DFT results

Calculations on Co3 Sc2 V1 [#194] with r2SCAN yield a CIE 1976 lightness of 80, an a* coordinate in CIELAB color space of 3, a colour coordinate b* of -2 and a chroma (C*ab) of 3.
Calculations on N1 Nb3 Zn3 [#227] with r2SCAN yield a CIE 1976 lightness of 77, an a* coordinate in CIELAB color space of -1, a colour coordinate b* of 4 and a chroma (C*ab) of 4.
With r2SCAN, we obtain for In2 Yb1 [#194] a CIE 1976 lightness of 85, an a* coordinate in CIELAB color space of -2, a colour coordinate b* of 4 and a chroma (C*ab) of 4.
Calculations on SrP2 [P21/m] with r2SCAN yield a CIE 1976 lightness of 57, an a* coordinate in CIELAB color space of 3, a colour coordinate b* of -4 and a chroma (C*ab) of 5.